* freestanding (110)-oriented rutile TiO2 (P42/mnm) film 6 cation layers thick, 2×1 cell, bare, doped with 2 La for Ti and 1 O vacancy per 38 Å² cell, dopants in the outermost cation layer: r2SCAN+rVV10 (remark: this method missed its lab check) E_seg vs. slab center (negative favors segregation) -0.470 eV per La
* free-standing Hf0.5Zr0.5O2 slab (parent phase: monoclinic P21/c, orientation: (001), cation layers: 6), Hf and Zr in alternate planes, 2×1 cell, bare, doped with 1 La for Hf and 1 F for O per 53 Å² cell, dopants in the second cation layer at the face with the lower vacuum level before doping: r2SCAN+rVV10 (remark: this method missed its lab check) E_seg vs. slab center (negative favors segregation) -0.277 eV per La
* freestanding ZrO2 membrane with (010) faces and 6 cation layers, derived from the polar oIII polymorph (Pca2_1), polar axis c, 2×1 cell, bare, doped with 2 La for Zr and 1 O vacancy per 54 Å² cell, dopants in the outermost cation layer: one-shot HSE06 on r2SCAN+rVV10 orbitals and geometries (remark: the same calculation in r2SCAN+rVV10 missed its lab check; includes a lasting rearrangement of the host; the doped film is only metastable with the dopants in the middle) E_seg vs. slab center (negative favors segregation) -0.487 eV per La